DFT results

WC predicts that LaYCo4P4 (C2/m) (spins ferromagnetic) has a mean density of states in a window of roughly ±0.2 eV centred on EF of 0.472 states/eV per atom, a spin polarization P close to the Fermi level of -3.48 % and a highest spin moment of any atom of 0.757 μ_B.

r2SCAN gives ZrS (P4/nmm, #129) (ε_biax = -1% in the (100) plane) a mean density of states in a window of roughly ±0.2 eV centred on EF of 0.592 states/eV per atom, a Fermi-surface average of vF of 5.288 10⁵ m/s, a strain energy of 1.933 meV atom⁻¹ and an average in-plane stress (σxx + σyy)/2 (tensile > 0) of -1.627 GPa.